Simulation summary

compound, system, functional, remark, charge state with minimum formation energy at the GaN VBM [e], stable charge state at the CBM of GaN [e]
missing aluminum atom near the interface of Al0.25Ga0.75N coherently grown on GaN(0001), "1.6 Å into Al0.25Ga0.75N off interface 1, where GaN presents its Ga face (0001) to Al0.25Ga0.75N, 4×N coordination", HSE06, one site in one model; shallow levels aren't counted; the defect moves or rebonds away from this site, 4, -3
an N vacancy with added 2 F near the interface of SiO2 on GaN(1-100), 0.5 Å into the GaN from interface 1, r²SCAN, one site in one model; shallow levels aren't counted; its depth differs with its charge, 1, -1